Computed values

| formula | symmetry | functional | average energy of a set of vacancies [eV] |
|---|---|---|---|
| HfCoGa₅ | P4/mmm | r2SCAN | 0.15 |
| CaNi₃Al₂ | P6/mmm | r2SCAN+rVV10 | 1.77 |
| ScPdZn | Cmcm | r2SCAN | 1.51 |
| L12 YAl3 | Pm-3m | r2SCAN | 1.30 |
| Ba₂Mg₁₆Ga | C2/m | r2SCAN | 1.10 |
| Mo₃Si₄ | I4/mmm | r2SCAN | 2.53 |
| BaIn₂Ge₂ | P3̄m1 | r2SCAN | 1.54 |
| Fe3Co3Si2 | R3m | r2SCAN | 1.03 |
| TaW | Fd3̄m | r2SCAN | 3.92 |
| Mn₃Pd₄ | I4/mmm | r2SCAN | 1.34 |
| Sc₂Ni₃Ge₄ | Cmce | r2SCAN | 1.08 |
| Ni4Ru3 | I4/mmm | r2SCAN | 1.72 |
| Fe5Ge2 | R-3m | r2SCAN | 0.04 |
| TiNb₂Mo | Immm | r2SCAN | 2.81 |
| ScNi₅ | P6/mmm | r2SCAN | 1.66 |
| Pt₆ZnIn | P4/mmm | r2SCAN | 0.92 |
| Fe5Ni2ZnSb16 | P2/m | r2SCAN | 1.11 |
| Co₅Ni | P6̄2m | r2SCAN | 1.83 |
| Ca₂ZnGa₃ | Cm | r2SCAN | 1.28 |
| FeNiSb4 | P2/m | r2SCAN | 1.80 |
| RuCuBe₂ | P4/mmm | r2SCAN | 1.80 |
| Zr6Ru7Ga16 | Fm-3m | r2SCAN | 0.41 |
| Sr₂Cu₃ | Cmcm | r2SCAN | 0.94 |
| FeB-type HfSi | - | r2SCAN | 2.31 |
| YZrZn₁₇ | R3m | r2SCAN | 0.62 |
| Sc₂Zn₂Al | Cmmm | r2SCAN | 1.53 |
| NbPt2Cu | Pmmn | r2SCAN | 1.62 |
| Mg₄NiCu | P6₂22 | r2SCAN | 1.30 |
| C54 TiSi₂ | - | r2SCAN | 2.47 |
| Hf₂Ti₃Ge₄ | Pnma | r2SCAN | 2.17 |
| PrPdZn | P6̄2m | r2SCAN | 1.34 |
| Fe₃SnGe | R3̄m | r2SCAN | 1.39 |